According to MS-PBEl, ZrTiCu (P4/nmm) (remark: doubtful: it includes the strain energy of another functional's geometry) has a formation energy of -0.14 eV/atom.
At the GGA-PBEsol level, AgSe₂Tm (R3̄m) shows a formation energy of -1.04 eV/atom.
According to GGA-PBEsol, YHf2Co3 (P4/mmm) has a formation energy of -0.34 eV/atom.
According to PET-OMat-S (machine-learned potential), Hf4Ru3Co (Pmmm) has a formation energy of -0.68 eV/atom.
According to r²SCAN, InSbSn (Cm) (remark: doubtful: it includes the strain energy of another functional's geometry) has a formation energy of 0.03 eV/atom.
According to PET-OMat-S (machine-learned potential), CoPtNi2Ag4 (I4mm) has a formation energy of 0.26 eV/atom.
According to MS-B86bl, Al₆Ni₃Pt₂Ti (Amm2) (remark: doubtful: it includes the strain energy of another functional's geometry) has a formation energy of -0.71 eV/atom.
At the GGA-PBEsol level, PbGe3Te4 (Pm-3m) shows a formation energy of -0.10 eV/atom.
According to HSE06, GeN₂O₈Sr (C2/m) (remark: doubtful: it includes the strain energy of another functional's geometry) has a formation energy of -0.80 eV/atom.
According to vdW-DF-cx, Ca2Au6In (Fm-3m) (remark: doubtful: it includes the strain energy of another functional's geometry) has a formation energy of -0.41 eV/atom.
According to AM05, Ti2Ru6C (Fm-3m) (remark: doubtful: it includes the strain energy of another functional's geometry) has a formation energy of -0.28 eV/atom.
At the r²SCAN level, Cu₂Sc₃Zn (P4/mmm) shows a formation energy of -0.33 eV/atom.
According to r²SCAN, La2RhCuB2N2 (P-4m2) has a formation energy of -1.06 eV/atom.
At the revTPSS level, Rb2Cu6SnGe (R3m) (remark: doubtful: it includes the strain energy of another functional's geometry) shows a formation energy of 0.32 eV/atom.
At the HSE06 level, In₄PdZn (P4/mmm) (remark: doubtful: it includes the strain energy of another functional's geometry) shows a formation energy of -0.27 eV/atom.
According to vdW-DF3-opt1, BiInS₃Sb₂Te₃ (Cm) (ordering with Cm symmetry, 100% of pairs unlike) (remark: doubtful: it includes the strain energy of another functional's geometry) has a formation energy of -0.28 eV/atom.